Calculated properties

transition-state theory on r2SCAN+rVV10 (no better than guessing on published processes) run on bare W(110) versus amorphous Si3N4 with surface densities of 4.3 nm⁻² NH2 and 4.3 nm⁻² NH, initial uptake of MoOF4 after the inhibitor bis(dimethylamino)dimethylsilane (100 Pa; a layer with a one-molecule gap in each cell wherever it stays), gas-phase precursor at a pressure of 10 Pa (remark: this method missed its lab check on sticking probabilities; first steps on ideal surfaces, not a film's selectivity; one patch of a glass that a learned potential made; the slab has a lower form; this approach missed its lab check on selectivity; uptake on W(110) may be too high) finished: log10 uptake rate on W(110) minus log10 uptake rate on Si3N4 at 250 °C = 0.0, log10 uptake rate on W(110) minus log10 uptake rate on Si3N4 at 400 °C = 0.0